Computed values

Compound & Symmetry & Functional & Remark & Result \\
\hline
Cr₂RuS₅ & C2/c & r2SCAN+rVV10 & the magnetic order is undecided & magnetic moment per atom 0.1 Bohr magnetons per atom \\
GdSbO₃ & Pnma & HSE06 hybrid DFT & - & calculated direct gap E_g^dir 1.78 eV \\
HoCCl₆ & C2/m & r2SCAN+rVV10 & - & mass per unit volume 2.96 g/cc; E_hull (compound itself excluded from the hull) 20 meV atom⁻¹ \\
LuGa₃O₆ & Pna2₁ & r2SCAN meta-GGA & - & V/N 11 Å³ per atom \\
IrV₂O₅ & C2/c & r2SCAN+U & - & largest local moment 1.34 μ_B; μ_0M_s 0.43 T; absolute DOS spin polarization at E_F 100 %; ferromagnetic stabilization energy relative to the lowest competing magnetic order 13 meV per magnetic atom \\
Ti₂Zn₃Sn & Amm2 & r2SCAN meta-GGA & - & V/N 16 Å³ per atom \\
Cr₃Co₂SiC & Fd3̄m & DFT (PBEsol) & - & calculated VBM–CBM gap 0.0 eV \\
MgB₇ & Imma & diffusion Monte Carlo on cohesion (with LDA's fixed nodes) & - & DMC cohesive energy 5.60 eV atom⁻¹ \\
Ca4O3 & Pmmn & r2SCAN meta-GGA & - & V/N 17 Å³ per atom \\
Ti7Ge & P222 & r2SCAN meta-GGA & - & magnetic moment per atom 0.0 Bohr magnetons per atom \\
FeCN3H6Se2 & P-1 & HSE06 hybrid DFT & - & calculated direct gap E_g^dir 2.63 eV \\
BeB₂C₂ & Pmmn & r2SCAN+rVV10 & - & magnetic moment per atom 0.0 Bohr magnetons per atom \\